Calculated properties

* Co1 Zn3 in P6₃/mmc: r2SCAN density 8.27 g/cm³, energy above competing phases 58 meV/atom, cohesive energy 2.29 eV/atom, states at Fermi level 0.40 per eV per atom
* D023 HfAl₃: r2SCAN density 6.40 g/cm³, energy above competing phases -53 meV/atom, cohesive energy 4.75 eV/atom, states at Fermi level 0.27 per eV per atom; vs measured: density = 6.31 g/cm³ (X-ray)
* Al1 Ge1 Mn6 in C2/m: r2SCAN density 6.33 g/cm³, energy above competing phases 5 meV/atom, cohesive energy 3.52 eV/atom, states at Fermi level 0.64 per eV per atom
* Cu1 Li1 Te1 in F4̄3m: r2SCAN density 5.82 g/cm³, energy above competing phases 16 meV/atom, cohesive energy 3.20 eV/atom
* La1 P1 Pt3 in I4mm: r2SCAN density 13.69 g/cm³, energy above competing phases 33 meV/atom, cohesive energy 5.97 eV/atom, states at Fermi level 0.46 per eV per atom
* Heusler LiNi₂Ge: r2SCAN density 7.38 g/cm³, energy above competing phases 7 meV/atom, cohesive energy 4.00 eV/atom, states at Fermi level 0.63 per eV per atom
* Cu6Mn9O20 in Cm: r2SCAN+U+rVV10 density 5.50 g/cm³, energy above competing phases 24 meV/atom, states at Fermi level 0.07 per eV per atom
* Co8 Fe1 Hf3 in R3m: r2SCAN density 11.19 g/cm³, energy above competing phases 47 meV/atom, cohesive energy 5.35 eV/atom, states at Fermi level 0.65 per eV per atom
* As1 Ca1 P2 in P1̄: r2SCAN density 3.45 g/cm³, energy above competing phases 9 meV/atom, cohesive energy 3.65 eV/atom
* half-Heusler MnPtSn: r2SCAN density 10.25 g/cm³, cohesive energy 4.61 eV/atom, states at Fermi level 0.56 per eV per atom
* As2 Ba2 Se5 in P2₁: r2SCAN+rVV10 density 5.19 g/cm³, energy above competing phases -48 meV/atom, cohesive energy 3.90 eV/atom
* As4 Mn3 Rh1 in Pm: r2SCAN density 7.50 g/cm³, cohesive energy 3.69 eV/atom
* B1 H7 Li1 N1 in P2₁2₁2₁: r2SCAN+rVV10 density 0.74 g/cm³, energy above competing phases -14 meV/atom, cohesive energy 3.30 eV/atom; vs measured: B1 H7 Li1 N1 (Pnma): density = 0.673 g/cm³ (powder)
* BaMg2RhH8 in P42/mmc: r2SCAN density 3.74 g/cm³, energy above competing phases 4 meV/atom, cohesive energy 2.92 eV/atom, states at Fermi level 0.11 per eV per atom
* orthorhombic NdCrO₃: r2SCAN+U density 7.02 g/cm³, energy above competing phases -116 meV/atom; vs measured: density = 7.088 g/cm³ (perovskite, from unit-cell volume)
* perovskite GdVO₃: r2SCAN+U density 7.38 g/cm³, energy above competing phases -71 meV/atom; vs measured: density = 7.41 g/cm³ (perovskite, from unit-cell volume)
* K1 S2 Zr1 in R3̄m: r2SCAN+rVV10 density 3.64 g/cm³, energy above competing phases -1 meV/atom, cohesive energy 5.05 eV/atom, states at Fermi level 0.40 per eV per atom
* La2 O2 Si1 in I4/mmm, non-spin-polarized: r2SCAN density 5.04 g/cm³, cohesive energy 6.12 eV/atom, states at Fermi level 0.671 per eV per atom
* F6 Mg1 Mn1 in R3̄: r2SCAN+U density 3.43 g/cm³, energy above competing phases -85 meV/atom; vs measured: density = 3.39 g/cm³ (LiSbF6 type, X-ray density)
* SbSe2 in C2/m: vdW-DF-cx density 5.91 g/cm³, energy above competing phases -1 meV/atom
* K1 Li1 S2 Zn1 in I4̄m2: r2SCAN density 2.84 g/cm³, energy above competing phases -30 meV/atom, cohesive energy 3.28 eV/atom
* V2RuB2 in Cmmm: r2SCAN density 7.52 g/cm³, energy above competing phases 12 meV/atom, cohesive energy 6.31 eV/atom, states at Fermi level 0.61 per eV per atom
* I2 Se1 Tl4 in Cmce: r2SCAN+rVV10 density 7.15 g/cm³, energy above competing phases 133 meV/atom, cohesive energy 2.62 eV/atom
* La3 N5 P1 in P3m1: r2SCAN+rVV10 density 6.22 g/cm³, energy above competing phases 211 meV/atom, cohesive energy 5.73 eV/atom